wurtzite SiC, +2.25% shear strain between [0001] and [11-20]
functional: PBE
electron effective mass: 0.36 m_e
lab value: unstrained SiC (phase not stated): electron mass = 0.6 m_e (mean value)

NaCl-type HfC
functional: r2SCAN
volume: 12.6 Å³/atom

In$_2$Al$_2$P$_3$As (P3m1, #156)
functional: PBEsol
lattice constant a: 4.039 Å
lattice constant c: 13.29 Å
density: 3.992 g/cm³
mean distance to the nearest neighbour: 2.450 Å

B3 BeS
functional: GW (G0W0@PBE)
calculated band gap: 4.31 eV
lab value: band gap = 5.5 eV

TaTiC (P3m1)
functional: TPSS
density of states within about 0.2 eV of the Fermi level: 0.963 states/eV per atom
mean Fermi velocity: 2.711 10⁵ m/s

Ag (Im$\bar{3}$m, #229)
functional: r2SCAN
density of states within about 0.2 eV of the Fermi level: 0.270 states/eV per atom
mean Fermi velocity: 14.48 10⁵ m/s
Drude plasma energy (mean over directions): 9.405 eV
resistivity times mean free path, ρλ (mean over directions): 8.315 10⁻¹⁶ Ω m²
energy relative to the fcc structure: 31.02 meV/atom
lab value: Ag (Fm-3m): plasma energy = 9.2 eV (Drude fit with constant interband permittivity)

NbMo2 (I4/mmm)
functional: PET-MAD-S 1.6 (machine-learned potential)
shear modulus (Hill average): 77.82 GPa
Young's modulus (Hill average): 202.1 GPa
elastic constant C11: 304.5 GPa
elastic constant C12: 98.97 GPa
elastic constant C13: 100.7 GPa
elastic constant C33: 293.4 GPa

ZnO (F$\bar{4}$3m, #216), +2.25% biaxial strain in the (001) plane, other dimensions held
functional: optB88-vdW
energy relative to the unstrained cell: 9.559 meV/atom
mean in-plane stress, positive in tension: 5.374 GPa